Simulation summary

formula; space group; system; theory; remark; result
O vacancy with added NH near the a-Al2O3/a-InGaZnO4 interface; -; 0.7 Å into the amorphous InGaZnO4 from interface 2; hybrid DFT (HSE06); "one site in one model; the glass itself may hold the carrier; the passivant doesn't stay bonded at the defect; includes a wider rearrangement of the stack; an unsure charge correction; this method missed its lab check"; Fermi level above the amorphous InGaZnO4 VBM at which charge states +6 and +2 have equal formation energy 0.98 eV
amorphous As2Se3; -; reaction As-Se + HF → As-F + H-Se of one molecule with one As-Se bond, at one 2.4 Å bond picked as typical, with the attacked As bonded to 3 Se, and the leaving Se to 2 As at an angle of 106° to the bond; r²SCAN+rVV10; a learned potential made the glass; "calculated zone-centre energy gap of the cell prior to the molecule's arrival 1.53 eV; calculated Γ-point band gap of the supercell in the pre-reaction complex 1.53 eV; calculated Eg (supercell, Γ, product state) 1.52 eV"
TiN; Fm-3m; Nb on Ti's site, rich limits set by the pure elements or spontaneous vacancies, ignoring other compounds; PBEsol on r²SCAN geometries; not checked against measurements; "heat of solution of bulk niobium at the Ti-rich limit 0.43 eV; heat of solution of bulk niobium at the N-rich limit -2.11 eV"
beta-Ga2O3; -; iron–magnesium complex (Fe_Ga–Mg_Ga), charge -1, spin 5/2, on the Ga site with 6 O at a mean 2.00 Å and the Ga site with 6 O at a mean 2.00 Å, about C1 symmetry, nucleus: O with 2 Ga at 1.83 to 1.93 Å and 1 Fe at 1.99 Å, 1.99 Å from the atom with the most spin; hybrid DFT (HSE06); -; "oxygen-17 hyperfine interaction tensor eigenvalue closest to zero -9.35 MHz; principal component of A(¹⁷O) with the second-largest magnitude -11.6 MHz; ¹⁷O A-tensor eigenvalue of largest magnitude -18.0 MHz; core contribution to the ¹⁷O Fermi contact term 3.01 MHz"
α-Al2O3; R-3c; Y on Al's site next to a vacancy of O, charge -1, spin 1/2, about C1 symmetry, nucleus: O with 4 Al at 1.83 to 1.98 Å, 3.15 Å from the atom with the most spin; hybrid DFT (HSE06); -; net p-electron spin within the atom's projector augmented-wave sphere 0.016 electrons
the reaction CH3CH(CH3)OH* → CH3CH(CH2)OH* + H* on Mo(110) precovered with 10.7 O per nm²; -; 1.12 nm² cell; harmonic transition-state theory on RPBE//rev-vdW-DF2; "the layer has a lower arrangement that the search missed; the barrier may be too high, as the path starts above the reactants' lowest state; any barrier to entering the layer is left out; may be too fast, as any rise to the separated fragments isn't counted"; common logarithm of the reaction probability per surface collision from the gas phase at 300 °C, layer blocking not included -19.0
tetragonal (P42/nmc) Hf0.5Zr0.5O2 with Y on 3.12% of the cation sites and F on 1.56% of the anion sites; -; stress-free, one quasi-random Zr16Hf15YO63F cell; HSE06 on r²SCAN+rVV10 geometries; the same calculation in r2SCAN+rVV10 missed its lab check; relative energy with respect to the ferroelectric Pca2_1 phase 53.4 meV per formula unit
baddeleyite (ZrO2); -; silver at the zirconium position (Ag_Zr), charge 0, spin 1/2, about C1 symmetry, nucleus: O with 1 Ag at 1.98 Å and 2 Zr at 2.10 to 2.15 Å, 2.77 Å from the atom with the most spin; r²SCAN on HSE06 geometries; "a lower, rearranged state exists; in a test radical the isotropic part was over 25% off the all-electron value"; "¹⁷O isotropic hyperfine coupling constant -7.49 MHz; anisotropic ¹⁷O hyperfine coupling constant b (A∥ = a + 2b) -4.40 MHz"
diamond-cubic Ge; Fd-3m; nickel interstitial defect (Ni_i), neutral; r²SCAN + T-matrix; "not checked against measurements; rough, as an atom is too loosely held to be harmonic"; frequency of the lowest phonon-scattering resonance, sharp or broad, determined from scattering phase shifts 1.5 THz
In-Ga-O in the amorphous phase (In:Ga at. ratio 1:2); -; O atom (bonded to 1 In and 2 Ga at 1.84 to 2.12 Å), defect-free, quenched sample 5; HSE06 on r²SCAN geometries; "such values missed their lab check; a learned potential made the glass"; NQCC C_Q for ¹⁷O 5.22 MHz
Si2 Ti1; Cmcm; V_Si–P complex, the lowest of the inequivalent Si sites; DFT (r2SCAN); "not checked against measurements; the lowest interstitial has a host atom off its site, which may take a high barrier to reach; in the undisturbed crystal it would dissolve less, bind to vacancies more strongly and perhaps move faster"; "log10 of the vacancy-to-host-atom ratio at which half of the phosphorus is trapped at 100 °C -70.5; log10 of the vacancy-to-host-atom ratio at which half of the phosphorus is trapped at 400 °C -39.0; log10 of the vacancy-to-host-atom ratio at which half of the phosphorus is trapped at 800 °C -24.4"
bare Ta(110); -; ordered monolayer of the carboxylic acid C7HF5O2 (R-COOH → RCOO* + ½ H2, R = pentafluorophenyl), 3.26 molecules per nm², 2 per cell; BEEF-vdW on rev-vdW-DF2 geometries; "not checked against measurements; a carboxylate has bent over, and binds through its carbon too"; monolayer formation energy per molecule from the uncoated substrate and the vapor (negative values favorable) -3.57 eV
atomic O adsorbed on Rh(111) precovered with 9.9 O per nm²; -; 1.01 nm² cell; optB88-vdW//rev-vdW-DF2; "the same calculation in rev-vdW-DF2 missed its lab check on clean surfaces; the layer rearranges into a higher form than its reference, and a lower one may exist; the search may have missed a lower arrangement of the layer"; "formation energy referenced to gas-phase H2O and H2 1.39 eV; adsorption energy difference from the bare surface (positive if weaker) 1.24 eV"
interstitial H near the GeO2/Ge(110) interface; -; 2.4 Å into the Ge from interface 2, bonded to 2 Ge at charge +1, bonded to 1 Ge at charge -1; TASK; "one site in one model; the same calculation in HSE06 missed its lab check"; U_eff (q = 0) -0.65 eV
gaseous SiF3(NiPr2); -; name: (diisopropylamino)trifluorosilane; G0W0@ωB97X-D3(BJ)//ωB97X-D3(BJ); -; "electron binding energy of occupied level 7, numbered downward from the highest with degenerate levels taken together 14.7 eV; electron binding energy of occupied level 8, numbered downward from the highest with degenerate levels taken together 15.0 eV; electron binding energy of occupied level 9, numbered downward from the highest with degenerate levels taken together 15.2 eV; electron binding energy of occupied level 10, numbered downward from the highest with degenerate levels taken together 15.3 eV; electron binding energy of occupied level 11, numbered downward from the highest with degenerate levels taken together 15.4 eV; electron binding energy of occupied level 12, numbered downward from the highest with degenerate levels taken together 15.5 eV"
4H-SiC; P63mc; titanium–hydrogen complex (Ti_Si–H_i), 4H polytype, charge 0, spin 1/2, on the quasi-cubic site of Si, about Cs symmetry, nucleus: Ti with 1 H at 1.78 Å and 5 C at 1.98 to 2.55 Å, part of the defect and with the most spin; hybrid DFT (HSE06); "transition-metal guests' couplings missed their lab check; this charge is never the stable one; the orbital term is left out, and may be large"; dipolar hyperfine constant T for ⁴⁷Ti (A∥ = a_iso + 2T) 12.7 MHz
tetragonal (P42/nmc) HfO2 with La on 12.5% of the cation sites and compensating vacancies on 3.12% of the O sites, with the dopants filling adjacent cation planes in turn, normal to the polar phase's b axis; -; stress-free, Hf28La4O62 cell; DFT (LDA); "the same calculation in r2SCAN+rVV10 missed its lab check; the tetragonal cell is distorted, and is tetragonal only on average"; relative energy with respect to the ferroelectric Pca2_1 phase -20.8 meV per formula unit
HfO2(001) (monoclinic, hydroxylated, 7.6 bridging OH/nm²); -; "band of the O-H stretch of weakly hydrogen-bonded OH bonded to two Hf (the lower in wavenumber of 2 such; one mode per cell) at the reacting site after the step O-H* + (O)2HfCl2* → (O)3HfCl* + HCl (earlier: HfCl4 binds at O-H and loses Cl as HCl, then the grafted group loses Cl as HCl to another O-H; one surface proton had also moved), 1.1 nm² cell"; rev-vdW-DF2; "not checked against measurements; the product may have lower forms"; IR intensity per cell from the dynamic dipole normal to the surface 7.8 km/mol
zinc blende InP; F-43m; cadmium–silicon complex (Cd_In–Si_In), charge 0, Cs symmetry, local vibrational mode: the 5th highest of 8 found about its light atoms, mostly of atoms other than the defect's Si, in a phonon gap; DFT (r2SCAN); further local modes may be missing; "squared amplitude of the normalized mass-weighted eigenvector on a P atom 2.28 Å from the defect Si 0.53; squared amplitude of the normalized mass-weighted eigenvector on a P atom 2.31 Å from the defect Si 0.14; squared amplitude of the normalised mass-weighted eigenvector on a P atom 2.32 Å from the defect Si, larger of 2 such values 0.09; kinetic energy fraction of the mode localized on the smaller contributor of the 2 P neighbors at 2.32 Å from the defect Si 0.09; fractional contribution to the mode kinetic energy from a Cd atom in the neighbourhood of the defect 0.02"
non-crystalline La2Si2O7; -; reaction Si-O + HF → Si-F + H-O of one molecule with one Si-O bond, mean over 2 typical bonds; rev-vdW-DF2 on r²SCAN+rVV10 geometries; "barely checked against measurements; a learned potential made the glass; probably about 0.2 eV too low, to judge by coupled cluster on molecules; the search is unsure in glasses with a metal; many such bonds gave no path; the molecule may have easier ways to react; at some sites the attacked bond doesn't fully break; includes the molecule's move from another atom, where it may react more easily"; reaction barrier measured from the molecule's most stable state beside the bond 0.83 eV
(2×1)-reconstructed Si(100) surface with each dimer atom capped by one H; -; "Cl atom (in Cl4HMo; bonded to Mo; 2.3 Å above the adsorbate-free surface's top heavy atom; one of 3 alike) of reacted MoOCl4 (split into Cl4Mo (on H) and O (on Si)), coverage 0.85 per nm²"; r²SCAN ΔSCF on r²SCAN+rVV10 geometries; "its lab check passed, but had no case like this; other products may be lower"; Cl 2p3/2 core-level binding energy (CLBE, from the surface's pre-adsorption vacuum level, aligned to one measured peak) 203.77 eV
Al3 Hf1; I4/mmm; unsupported Ø 0.44 nm nanowire with [001] axial orientation, made, D022 structure, 8 atoms per repeat, as Al6Hf2; DFT (r2SCAN); "partly reconstructed from the ideal cut; magnetic here, unlike the bulk, perhaps spuriously"; DOS at EF 0.295 states/(eV atom)
hydroxylated wurtzite ZnO(0001) surface with 5.6 OH per nm² in bridge sites; -; "I atom (in I3Sn; bonded to Sn) of the adsorbed product of the step O-H* + SnI4 → O-SnI3* + HI, coverage 0.92 per nm²"; r²SCAN+rVV10; "the slab has an unscreened polarization field; the product may have lower forms"; "bonded I–Sn distance 2.69 Å; vertical offset Δz from the highest non-H atom of the pre-adsorption surface 4.3 Å"
amorphous InGaZnO4 with 6.9 OH per nm²; -; "band of the bend of OH bonded to Ga and In (mixed with the bend of NH bonded to C and Si; the lower in wavenumber of 2 such; one mode per cell) at the reacting site before the step O-SiH2(NHtBu)* + H2O → O-SiH2(OH)* + tBuNH2 (earlier: SiH2(NHtBu)2 binds at O-H and loses NHtBu as tBuNH2), 1.2 nm² cell"; rev-vdW-DF2; "not checked against measurements; one small patch, and a learned potential made the glass"; IR intensity per cell from the dynamic dipole normal to the surface 31 km/mol
the gas-phase dissociative electron attachment e⁻ + HfCl3(NSi2H6) → HfCl2(NSi2H6)⁻ + Cl; -; -; CCSD(T)//ωB97X-D3(BJ); not checked against measurements; thermodynamic threshold (T = 0 K) 3.78 eV
gaseous Ni(CO)3(PMe3)⁻; -; doublet, in loosely held pieces, anion of: tricarbonyl(trimethylphosphine)nickel; ωB97X-D3(BJ); the ion is at best metastable; "Ni Hirshfeld charge -0.19 e; unpaired spin population on nickel from Hirshfeld analysis 0.09"
monolayer TaOClI of NbOI2 type, Cl-top and I-bottom; -; in a form with no polar shift, on the polar form's lattice; DFT (r2SCAN); "not checked against measurements; it has no polar well"; energy difference ΔE (this structure minus the polar one) -0.02 meV per 8-atom cell
regular Hf atom (as a self-trapping site) near the interface of HfO2/SiO2 on Si(001); -; 0.7 Å into the amorphous SiO2 from interface 2, the first interface of SiO2 with HfO2, at a site bonded to 5 O, Fermi level at the VBM of Si; DFT (r2SCAN); "one site in one model; not checked against measurements"; formation energy referenced to the neutral as-built site, charge state 0 0.00 eV
reaction AlH(CH3)2* → AlH(CH3)* + CH3* on Al-terminated Al3Ti(110) precovered with 3.6 CH3CH(CH3)O per nm²; -; 1.4 nm² cell; r²SCAN+rVV10//rev-vdW-DF2; "the same calculation in rev-vdW-DF2 missed its lab check on clean surfaces' barriers; the layer rearranges into a higher form than its reference, and a lower one may exist; only an estimate, as no saddle converged"; "reverse barrier height, Eb,rev, from products at infinite separation on the surface 0.69 eV; ETS relative to the gas-phase reactant -1.17 eV"
α-cristobalite SiO2 (101) with silanol number αOH = 4.9 nm⁻² (single silanols); -; "O atom (in a molecule with no bond to the surface; bonded to C and Si; accepting an H bond from O; one of 2 alike) of intact adsorbed SiMe2(OMe)2, coverage 0.61 per nm²"; HSE06 ΔSCF on r²SCAN+rVV10 geometries; not checked against measurements; core-level O 1s binding-energy shift (relative to O bonded to C and Si in gaseous SiMe2(OMe)2) 0.46 eV
bare rutile SnO2(110); -; ordered monolayer of the carboxylic acid C5H10O2 (R-COOH → RCOO* + H*, R = butyl, H* on a surface anion), 4.66 molecules per nm², 2 per cell; rev-vdW-DF2; "this kind of calculation missed its lab check; sensitive to the slab's thickness; such tilts were far too large; not every molecule is bonded to the surface; protons moved, so the layer isn't quite the equation's product"; tail tilt ⟨θ⟩ from the surface normal 46 deg
isolated Ru adatom on Cu(111) with 25% Sb in the top layer; -; -; transition-state theory on r²SCAN+rVV10; "not checked against measurements; the adatom is metastable, as it's lower once it enters or rearranges the surface; the added element's arrangement is assumed; the prefactor is assumed, and may be tenfold off"; exchange rate per path with a surface atom at 25 °C 0.018 s⁻¹